DFT results

1. ScSbSe3 [C2/c]: a fit to the RPA's screening (on r2SCAN's bands) inverse screening length 1.18 Å⁻¹
2. lead zirconate [Pnma, orthorhombic]: a fit to the RPA's screening (on r2SCAN's bands) inverse screening length 1.37 Å⁻¹
3. BiSnI5 [C2/m]: a fit to the RPA's screening (on r2SCAN's bands) inverse screening length 1.11 Å⁻¹
4. Li2LaInSe4 [I-42m]: a fit to the RPA's screening (on r2SCAN's bands) inverse screening length 1.20 Å⁻¹
5. Pb6Y2HfSn2Te13 [P-1, triclinic]: a fit to the RPA's screening (on r2SCAN's bands) inverse screening length 1.14 Å⁻¹
6. CaMgO2 [Pmmn]: a fit to the RPA's screening (on r2SCAN's bands) inverse screening length 1.44 Å⁻¹
7. TlSb3(N3)12 [P1]: a fit to the RPA's screening (on r2SCAN's bands) inverse screening length 1.26 Å⁻¹
8. LiBaMgInSe4 [I-4, tetragonal]: a fit to the RPA's screening (on r2SCAN's bands) inverse screening length 1.16 Å⁻¹
9. Tl2HgCdInTa3O14 [C2/c, monoclinic]: a fit to the RPA's screening (on r2SCAN's bands) inverse screening length 1.36 Å⁻¹
10. tricalcium tungstate [R-3, rhombohedral]: a fit to the RPA's screening (on r2SCAN's bands) inverse screening length 1.38 Å⁻¹
11. SnF2 [Pbcn]: a fit to the RPA's screening (on r2SCAN's bands) inverse screening length 1.24 Å⁻¹
12. Ca6Bi2S9 [C2/c, monoclinic]: a fit to the RPA's screening (on r2SCAN's bands) inverse screening length 1.23 Å⁻¹
13. ZnGa3ON3 [P1, triclinic]: a fit to the RPA's screening (on r2SCAN's bands) inverse screening length 1.40 Å⁻¹
14. Zn15GeTe16 [I-43m]: a fit to the RPA's screening (on r2SCAN's bands) inverse screening length 1.16 Å⁻¹
15. Lu2SeS2 [C2/c, monoclinic]: a fit to the RPA's screening (on r2SCAN's bands) inverse screening length 1.29 Å⁻¹
16. CuInTe2 [I-42d]: a fit to the RPA's screening (on r2SCAN's bands) inverse screening length 1.15 Å⁻¹